First-principles data

Crystal & Symmetry & Method & Remark & Result \\
\hline
MgCdZn$_{2}$O$_{4}$ & Pm & DFT (PBEsol) & - & formation energy from the elements -1.63 eV per atom \\
In3Al3P5As & P3m1 & GFN1-xTB (tight binding) & without LO-TO splitting & highest optical phonon frequency at Γ 391 cm⁻¹ \\